DFT results

| formula | symmetry | case | functional | remark | result |
|---|---|---|---|---|---|
| NbSiO4 | I4_1/amd, #141 | - | r2SCAN, without spin-orbit coupling, over all directions | - | average electron effective mass 2.98 m₀ |
| M′-NdTaO4 | - | - | DFT (r2SCAN) | 4f moments left out | net magnetization 0.0 Bohr magnetons per atom |
| TaRhSn | F-43m, #216 | - | DFT (r2SCAN) | - | r2SCAN electron-phonon coupling constant λ at a doping of 0.1 holes per atom 0.69; logarithmic average phonon frequency ω_log at 0.1 holes per atom in r2SCAN 14.5 meV; superconducting critical temperature T_c at a hole doping of 0.1 per atom (anisotropic theory, r2SCAN) 5.7 K; r2SCAN superconducting transition temperature at a doping of 0.1 holes per atom 5.3 K |
| Ni | - | no spin | DFT (r2SCAN) | - | ΔH_f 0.1 eV/atom |